First-principles data

| Formula | Space group | Theory | Result |
|---|---|---|---|
| CuAl₅S₈ thiospinel | - | r2SCAN shifted to the HSE06 gap | refractive index at long wavelengths 2.43; electronic permittivity 5.93; refractive index at 589 nm 2.55; onset of direct absorption at 1 per μm 2.57 eV; theoretical onset above band gap 0.08 eV; onset of direct absorption at 10 per μm 4.70 eV |
| SnB₁₂H₁₂ | C2/c, No. 15 | HSE06 | theoretical least direct gap 4.31 eV; theoretical band gap with spin-orbit coupling 4.22 eV; theoretical least direct gap with spin-orbit coupling 4.22 eV |
| BaAl₄O₇ | C2/c, No. 15 | r2SCAN+SOC | valence spin splitting 0.00 meV; valence spin splitting coefficient α 0.00 eV Å; conduction spin splitting 0.00 meV; conduction spin splitting coefficient α 0.00 eV Å |
| Ca₂CrAsO₆ | P2₁/m, No. 11 | r2SCAN+U shifted to the HSE06 gap | refractive index at 589 nm (at 9° from c) 2.07; refractive index at 589 nm (nearly perpendicular to the bc plane) 2.07; refractive index at 589 nm (along b) 2.10 |
| K₂NaVI₆ | R3̄, No. 148 | r2SCAN+U+rVV10 shifted to the HSE06 gap | refractive index at 589 nm (across c) 2.28; refractive index at 589 nm (along c) 2.02 |
| Pr₂BiN | P4/nmm, No. 129 | r2SCAN+rVV10 | electrons per atom (filled shells, Pr 5d) 1.7; band centre from the Fermi level (filled shells, Pr 5d) -2.45 eV; electrons per atom (filled shells, Bi 6s) 1.7; band centre from the Fermi level (filled shells, Bi 6s) -10.41 eV; electrons per atom (filled shells, Bi 6p) 3.8; band centre from the Fermi level (filled shells, Bi 6p) -1.84 eV |
| Y₅Pd₄Si₆ | Immm, No. 71 | r2SCAN | interband ε2 (3 eV) 13; interband ε2 (5 eV) 8.9 |
| Ba₃AgUS₆ | R3̄c, No. 167 | HSE06 | theoretical band gap 2.36 eV |